Calculated properties

Task: estimate the r2SCAN meta-GGA result for Sc3MgZn (Cmcm).
Answer: ρλ product along the least favorable axis 40.4 ×10⁻¹⁶ Ω m² and transport spin polarisation -2 %

Q: What does r2SCAN meta-GGA give for LaRhAgGa2 (P4/nmm)?
A: The ρλ product along the least favorable axis is 19.4 ×10⁻¹⁶ Ω m².

Q: What does r2SCAN meta-GGA give for MgZr (Pmmn)?
A: The ρλ product along the least favorable axis is 46.3 ×10⁻¹⁶ Ω m².

Task: estimate the r2SCAN meta-GGA result for Ti3Pd4Sb4 (Pm).
Answer: ρλ product along the least favorable axis 82.1 ×10⁻¹⁶ Ω m²

Task: estimate the r2SCAN meta-GGA result for Ca2PtZn3 (P6_3/mmc).
Answer: ρλ product along the least favorable axis 14.2 ×10⁻¹⁶ Ω m²

Q: What does r2SCAN meta-GGA give for Nb2P5 (Pnma)?
A: The ρλ product along the least favorable axis is 26.9 ×10⁻¹⁶ Ω m².

Q: What does r2SCAN meta-GGA give for SrLa2YIr (P4/mmm)?
A: The ρλ product along the least favorable axis is 23.8 ×10⁻¹⁶ Ω m².

Q: What does r2SCAN meta-GGA give for Mg3ZnGa3 (C2/m)?
A: The ρλ product along the least favorable axis is 23.2 ×10⁻¹⁶ Ω m².